Computed values

r2SCAN+rVV10 run on SiMe3F adsorbed on amorphous HfO2 with 6.7 OH per nm², 0.84 intact molecules per nm² (remark: one small patch, and a learned potential made the glass) finished: shortest bond from adsorbate F to surface Hf = 2.36 Å, largest change in Si-F bond length on adsorption = 0.045 Å